B2GP-PLYP-D3(BJ)//ωB97X-D3(BJ) gives the appearance of F⁺ from gaseous CH2FCH2F under electron impact (co-products: CH2FCH2 + 2 e⁻) (parent molecule: 1,2-difluoroethane) (remark: this method's mean absolute error is over its lab check's limit) a thermochemical threshold energy at 0 K of 22.05 eV. DFT-PBEsol predicts that layered hexagonal (held flat) AlN with Gd on 16.7% of the cation sites (clamped to the wurtzite phase's (0001) plane at 0% biaxial strain, one quasi-random Al40Gd8N48 cell) (remark: not checked against measurements) has a lattice constant a of 3.234 Å and a lattice constant c of 4.714 Å. ωB97X-D3(BJ) predicts that gaseous GeMeI (name: iodo(methyl)germanium) has a zero-point energy of 0.990 eV, a lowest harmonic wavenumber of 102 cm-1 and a highest harmonic wavenumber of 3150 cm-1. r²SCAN-D4//ωB97X-D3(BJ) gives the dipolar dissociation (DD) channel e⁻ + Co(CO)2(NO) → [NO]⁻ + [Co(CO)2]⁺ + e⁻ (gas phase) (remark: not checked against measurements) a thermochemical threshold energy at 0 K of 9.48 eV. DFT-r2SCAN gives F_O in amorphous In-Ga-Zn-O (In:Ga:Zn = 2:1:3) (charge -1, as a fluoride ion, with two electrons trapped near it, with F bonded to In at 2.15 Å, In at 2.22 Å, In at 2.45 Å) (remark: a learned potential made the glass; in a larger cell the conduction band may take its electrons) a highest harmonic wavenumber of the defect's atoms, with the host held of 400 cm-1 and a Bader charge of that F of -0.81 e. B2GP-PLYP-D3(BJ)//ωB97X-D3(BJ) gives the appearance of Cl⁺ from gaseous BCl2(NSi2H6) under electron impact (co-products: BCl(NSi2H6) + 2 e⁻) (remark: not checked against measurements) a thermochemical threshold energy at 0 K of 17.94 eV. DFT (LDA) gives polar orthorhombic (Pca21) Hf0.5Zr0.5O2 with W on 6.25% of the cation sites and compensating vacancies on 3.12% of the cation sites (stress-free, one quasi-random Zr15Hf14W2O64 cell, uniform polarization reversal with oxygen crossing the cation planes, through Pbcm) (remark: the same calculation in r2SCAN+rVV10 missed its lab check; real films switch at far lower fields) an intrinsic coercive field from the path's steepest slope (forward) of 17.9 MV/cm and an intrinsic coercive field from the path's steepest slope (backward) of 21.0 MV/cm. r²SCAN ΔSCF on r²SCAN+rVV10 geometries predicts that a surface Al atom (bonded to 6 Ru and 3 Al, and to S of the adsorbate; level with the adsorbate-free surface's top heavy atom) beside reacted COS (split into CO (on Ru) and S (on Al and Ru)) on bare RuAl(110) surface (coverage = 1.00/nm2) (remark: its lab check passed, but had no case like this; its calibration, in a metal, may not carry over; other products may be lower) has a core-level Al 2p3/2 binding energy (from the Fermi level, calibrated to one measured line) of 72.32 eV.